Simulation summary

[r2SCAN+rVV10+SOC] CoHfSi(001) (Pnma, orthorhombic), d_slab = 3.5 Å: density of states within about 0.2 eV of the Fermi energy = 0.806 states/eV per atom
[HSE06] In2Se (C2/m, monoclinic): density of states within about 0.4 eV of the Fermi energy = 0.122 states/eV per atom
[HSEsol] Ta2CuO6(100) (P-1, triclinic), d_slab = 10.9 Å (remark: not the ground state): IP = 7.38 eV
[SevenNet-0 (machine-learned potential)] YSeF(101) (P4/nmm, tetragonal), d_slab = 10.1 Å: specific surface energy = 0.69 J/m2
[PET-OMat-S (machine-learned potential)] ZnCoHfSc (P4mm, tetragonal): volume = 17.0 Å³ per atom
[r2SCAN+SOC] half-Heusler IrTiAs: ΔH_f = -0.96 eV atom⁻¹
[MACE-MPA-0 (machine-learned potential)] InAuY (P31m, trigonal), neutral gold on the yttrium site (Au_{Y}), 27-atom supercell, elemental reference states: energy of formation = 2.27 eV
[r²SCAN] AgYSTe (C2/m, monoclinic): lattice parameter a = 7.812 Å, length of lattice vector b = 4.514 Å, length of lattice vector c = 11.97 Å, crystallographic density D_x = 5.745 g/cc, mean nearest-neighbour distance = 2.772 Å, S–neighbour distance averaged over the 7 closest atoms = 2.982 Å
[N12] Ir3Se2Te4(110) (C2/m, monoclinic), d_slab = 3.9 Å: density of states within about 0.2 eV of the Fermi energy = 0.710 states/eV per atom
[r²SCAN] MgFeF4 (C2/c), O substituting for F (next to 1 Fe and 2 Mg), 1 in 16: total spin moment per cell = 17 Bohr magnetons, largest local spin magnetic moment μ_spin = 3.759 Bohr magnetons
[HSE06] KTlLiRhF6 (F-43m) (remark: doubtful): hole effective mass (harmonic mean over directions) = 2.263 m_e
[PBEsol] BaRuSbO6 (P312), neutral Ba interstitial, 27-atom cell (remark: doubtful: the moment doesn't fit the electron count, so bands are partly filled on this k-mesh): density of states within about 0.4 eV of the Fermi energy = 0.416 states/eV per atom, spin polarization ratio near the Fermi energy = -43.75 %, total spin moment per cell = 4.083 Bohr magnetons, largest local spin magnetic moment μ_spin = 1.395 Bohr magnetons